First-principles data

Crystal; System; Functional; Remark; Oxygen-17 quadrupolar coupling C_Q [MHz]; EFG asymmetry parameter η
amorphous InGaZnO4 (a-InGaZnO4); "O atom (of a hydroxyl; neighbours Zn at 1.97 Å (which has 4 O), Zn at 2.05 Å (5 O); H at 0.965 Å; 0.96 Å from the defect) at interstitial H (charge -1; as a hydroxyl; nearest metals Zn at 2.3 Å, Zn at 2.5 Å, Ga at 2.6 Å, Zn at 2.6 Å and Ga at 2.7 Å)"; HSE06 on r2SCAN geometries; "such values missed their lab check; a learned potential made the glass; metals trap two of the electrons, and in HSE06 such forms are almost never as stable as charge +1"; -6.95; 0.83